DFT results

When F3In2 in C2/m is calculated with AM05, the heat of formation is -2.0 eV atom⁻¹.
We ran r²SCAN+SOC on the (110) surface of TiTaIr2 in P4/mmm (10.2 Å film) and found that its computed band gap Eg is 0.0 eV.
We ran SOGGA on an Al5MgSc4(101) slab in P4/mmm (12.5 Å thick film) and found that its workfunction is 3.6 eV.
We ran DFT (PBEsol) on a neutral Y vacancy in YNi4In in F-43m (24-atom cell) and found that its D(E) averaged from about 0.4 eV below to about 0.4 eV above EF is 0.910 states/eV per atom.
When tellurium substituting for iodine (site 2 of 3) in ClI5Zr2 in Amm2 (20% Te doping) is calculated with rVV10 (remark: doubtful), the total spin magnetic moment of the cell is 0.500 μB and the maximum atom-resolved spin moment is 0.133 μB.
When the (10-11) surface of Ti2Ta in P6/mmm (6.8 Å film) is calculated with DFT (r2SCAN) (remark: doubtful: a label or description may not fit the structure that was computed), the workfunction is 4.5 eV.
When zinc substituting for gallium (10-fold site) in FeGa3Sc in Pm-3m (1 of 18 replaced) is calculated with PBEsol+DMFT, the highest long-lived on-site d-electron moment in the paramagnetic (PM) phase is 0.659 μB and the largest instantaneous d-shell magnetic moment is 1.882 μB.
We ran DFT (r2SCAN) on a neutral vacancy on the sodium sublattice in post-perovskite sodium trifluorozincate in Cmcm (30-atom host supercell, chemical potentials taken from the elemental phases) and found that its defect formation energy is 6.1 eV.